Calculations on a Zn atom (bonded to 3 O and 1 H; to 4 O without the defect; 2.07 Å from the defect) at an O vacancy holding one H (charge +1; as H on metal; the missing O was bonded to 2 In and 1 Zn; nearest metals In at 2.0 Å, Zn at 2.1 Å, In at 2.1 Å, Ga at 3.5 Å and In at 3.5 Å) in amorphous In-Ga-Zn oxide (In:Ga:Zn = 4:2:3) with r²SCAN (remark: not checked against measurements; a learned potential made the glass; without the cell's charged background, about 0.2 eV higher per unit of positive charge; with the core hole its sign may differ) yield an initial-state ΔBE(Zn 1s) vs. the Zn mean in the defect-free film of 0.61 eV and an initial-state Zn 1s core-level binding energy shift relative to the same atom in the defect-free structure of 1.01 eV. With HSE, we obtain for the C_Si–Hᵢ pair in 4H-SiC (4H polytype, charge 0, spin 1/2, on the hexagonal site of Si, about Cs symmetry, nucleus: C with 4 Si at 1.88 to 1.89 Å, 4.35 Å from the atom with the most spin, mean of 2 alike) a carbon-13 contact hyperfine coupling of 19.7 MHz, an axial component b of the carbon-13 hyperfine tensor (A∥ = a + 2b) of 1.65 MHz, a Voronoi atomic spin population ρ of 0.018 electrons, a Ns↑ − Ns↓ in the atom's PAW sphere of 0.003 electrons and a net p-electron spin within the atom's projector augmented-wave sphere of 0.009 electrons. With HSE06 (partly with r²SCAN force constants) + T-matrix and Boltzmann transport, we obtain for H_O in periclase (MgO) (charge +1, no free-carrier scattering, 1e20 defects/cm³) (remark: the same calculation in r2SCAN missed its lab check on dopants that give free carriers; the defect's scattering is probably a little low) a κL (300 K, boundary MFP 20 nm) of 18.2 W/mK, a κL (300 K, boundary MFP 100 nm) of 29.6 W/mK and a κL (300 K, boundary MFP 1000 nm) of 40.5 W/mK. Calculations on an N vacancy with added 2 H near the interface of SiO2 on GaN(1-100) (0.5 Å into the GaN from interface 1) with HSE (remark: one site in one model; the defect moves or rebonds away from this site) yield a total spin magnetization in charge state +1 of 0.00 μ_B. Calculations on the reaction Ti(N(CH3)2)2Cl2(g) + 15/4 [AlH(CH3)2]2(g) → Al3Ti(s) + 2 Al(N(CH3)2)(CH3)2(g) + 2 Al(CH3)2Cl(g) + 1/2 AlH2(CH3)(g) + 13/2 CH4(g) with CCSD(T) with measured sublimation enthalpies and rev-vdW-DF2's formation energy of the solid yield a ΔH(298 K) of reaction of -2.41 eV. With scalar-relativistic CCSD(T), we obtain for an isolated pair of neutral Ni and W atoms (lowest electronic state found, classical scattering by the repulsive part of the potential, by centre-of-mass energy) (remark: not checked against measurements; less sure, as one determinant describes the pair poorly) a diffusion cross section at 100 eV of 3.97 Å² and a diffusion cross section at 300 eV of 2.64 Å². With harmonic transition-state theory on RPBE//rev-vdW-DF2, we obtain for the reaction iPr-amd* + CH3CH2OH* → HiPr-amd* + CH3CH2O* on Co(0001) (HiPr-amd: N,N'-diisopropylacetamidine, iPr-amd: N,N'-diisopropylacetamidinate) a log10(kf/s⁻¹) at 200 °C, per site at unit coverages of 7.4, a log10(kf/s⁻¹) at 300 °C, per site at unit coverages of 8.1, a log10(kf/s⁻¹) at 400 °C, per site at unit coverages of 8.6 and a log10 of the reverse rate coefficient in s⁻¹ per surface site at 300 °C, for unit coverages of the reacting species of 9.9. With B3LYP-D4/C-PCM with no outer waters, we obtain for aqueous [Al(C3H7NO2)(OH)(H2O)4]²⁺ (octahedral, singlet, ligand bound by 1 carboxyl O, protonated at amine N; ligand, in any protonation state: L-alaninate) an Al–O(carboxyl) bond length of 1.893 angstrom, an Al–OH distance of 1.775 angstrom, a shortest aluminum–water bond length of 1.938 angstrom and an Al–H2O bond length (max) of 1.975 angstrom.